Q: What does PET-MAD-S 1.6 (machine-learned potential) give for Mo3IrCuAl3 (space group P3m1) (-2% biaxial strain in the (0001) plane)?
A: The energy relative to the unstrained cell is 12.87 meV/atom and the mean in-plane stress, positive in tension is -6.774 GPa.

Q: What does rigid-ion Morse (force field) give for Ruddlesden-Popper Fe2Sr3O6 (+2.4% (110) biaxial strain)?
A: The energy relative to the unstrained cell is 11.57 meV/atom and the mean in-plane stress, positive in tension is 5.298 GPa.

Task: estimate the PET-OMat-S+D3(BJ) (machine-learned potential) result for ZnBeSe2 (space group P3m1) (+3% [0001]/[11-20] shear strain).
Answer: energy relative to the unstrained cell 1.850 meV/atom and shear stress 0.981 GPa

Q: What does r2SCAN+rVV10 give for ordered Al0.5Ga0.5N (space group P3m1) (-2% (11-20) biaxial strain)?
A: The energy relative to the unstrained cell is 11.43 meV/atom and the mean in-plane stress, positive in tension is -8.460 GPa.

Q: What does PET-OMat-S (machine-learned potential) give for ordered PbZr0.5Ti0.5O3 (space group I4/m) (-0.8% (001) biaxial strain)?
A: The energy relative to the unstrained cell is 1.411 meV/atom and the mean in-plane stress, positive in tension is -2.118 GPa.

Q: What does SevenNet-l3i5 (machine-learned potential) give for M'-type lutetium tantalate (+1.5% [010] uniaxial strain, lateral dimensions fixed)?
A: The energy relative to the unstrained cell is 1.501 meV/atom and the uniaxial stress, positive in tension is 2.567 GPa.

Q: What does SevenNet-0 (machine-learned potential) give for LaCo2B2 (space group I4/mmm) (-0.8% biaxial strain in the (001) plane)?
A: The energy relative to the unstrained cell is 1.397 meV/atom and the mean in-plane stress, positive in tension is -2.167 GPa.

Q: What does PET-OMat-S (machine-learned potential) give for L12 AgCu3 (+2% (001) biaxial strain)?
A: The energy relative to the unstrained cell is 2.602 meV/atom and the mean in-plane stress, positive in tension is 1.446 GPa.

Task: estimate the TPSS result for ordered AlAs0.5Sb0.5 (space group R3m) (+2% (11-20) biaxial strain).
Answer: energy relative to the unstrained cell 8.018 meV/atom and mean in-plane stress, positive in tension 2.403 GPa

Q: What does PBE+D2 give for ordered Sc0.5Al0.5N (space group P4/mmm) (+1.6% (100) biaxial strain, out-of-plane dimension fixed)?
A: The energy relative to the unstrained cell is 8.199 meV/atom and the mean in-plane stress, positive in tension is 8.146 GPa.

Q: What does MACE-MPA-0 (machine-learned potential) give for Mo2WReO12 (space group I4mm) (uniaxial [001] strain of +1.2%)?
A: The energy relative to the unstrained cell is 0.740 meV/atom and the uniaxial stress, positive in tension is 1.321 GPa.

Q: What does PET-MAD-S 1.6 (machine-learned potential) give for Al2Zr5C3 (space group R-3m) (+0.8% (11-20) biaxial strain)?
A: The energy relative to the unstrained cell is 1.877 meV/atom and the mean in-plane stress, positive in tension is 2.267 GPa.